Calculated properties

crystal & case & method & remark & common logarithm of the fraction of sites occupied by the intact molecule at equilibrium at 250 °C, disregarding reactions \\
\hline
amorphous HfO$_2$ with 6.7 OH per 100 Å² of surface & trimethylgallium adsorbed on a full inhibitor layer of aniline (bound by aniline + OH* → C6H6N* + H2O; 4.2 per nm²), cell footprint 1.19 nm², gas pressure set to 10 Pa & transition-state theory on r2SCAN+rVV10 & not checked against measurements; one patch of a glass that a learned potential made; with estimated vibrations & -7.4 \\